First-principles data

Crystal  Symmetry  Case  Theory  Remark  Result
Co₂AuSn  P4/mmm  -  PET-OMat-S (machine-learned potential)  -  enthalpy of formation 0.11 eV per atom
BaSrIn₄O₈  P1  -  LDA  doubtful  hole effective mass (harmonic mean over directions) 2.366 m_0
GdWO₄  Cmmm  -  PBEsol  -  V/N 13.2 Å³ per atom
Eu4Sb2O  I4/mmm  +0.8% biaxial strain in the (001) plane  PBEsol  doubtful: the average over energy may be far from the value at the Fermi level itself, and can even change the other way  DOS near E_F (about ±0.2 eV) 1.151 states/eV per atom